* C (Fd-3m), Ca on C's site, charge -1, 1 unpaired electron, no free-carrier scattering: r2SCAN + T-matrix and Boltzmann transport (remark: this method missed its lab check on dopants that give free carriers; leaves out scattering by the defect's spin or reorientation) defect concentration giving Δκ_L/κ_L,0 = −10% at 300 K 1.2e+18 cm⁻³, defect concentration giving Δκ_L/κ_L,0 = −50% at 300 K 1.6e+19 cm⁻³